Calculated properties

| formula | symmetry | method | net moment [μB per atom] |
|---|---|---|---|
| InCr<sub>5</sub>S<sub>8</sub> | C2/m, monoclinic | r2SCAN meta-GGA | 0.0 |
| CdCr<sub>2</sub>O<sub>7</sub> | R-3c, rhombohedral | r²SCAN+U | 0.0 |